DFT results

Formula	Case	Functional	Remark	Defect-induced initial-state C 1s binding-energy shift averaged over 2 atoms 2.0 Å from the defect center [eV]	Defect-induced initial-state ΔE_B(C 1s) for one atom at a distance of 2.1 Å from the defect center [eV]	Defect-induced initial-state ΔE_B(C 1s) for one atom at a distance of 2.3 Å from the defect center [eV]	Defect-induced initial-state ΔE_B(Si 2p) for one atom at a distance of 2.9 Å from the defect center [eV]	Defect-induced initial-state Si 2p binding-energy shift averaged over 2 atoms 3.0 Å from the defect center [eV]	Defect-induced initial-state Si 2p binding-energy shift averaged over 3 atoms 3.1 Å from the defect center [eV]
SiO2 on the polar faces of 4H-SiC	Si vacancy with added 3 H (charge 0; spin moment 1 μB; 3.1 Å into the 4H-SiC from the interface at the Si face (0001) of 4H-SiC; nearest its centre are H at 1.0 Å, H at 1.0 Å and H at 1.1 Å) in a stack	PBEsol on HSE06 geometries	atoms' shifts narrowly missed their lab check; one small model of the interface	-0.27	-0.25	0.33	-0.04	-0.07	-0.08